r²SCAN run on V4W (I4/m, No. 87), +2% biaxial strain in the (001) plane finished: a-axis length = 6.887 Å, c lattice constant = 2.975 Å, density ρ = 9.123 g cm⁻³, average distance from each atom to its closest neighbor = 2.623 Å, d_min(V–first shell) = 2.618 Å, longest V–X distance (X = first-shell neighbor) = 3.089 Å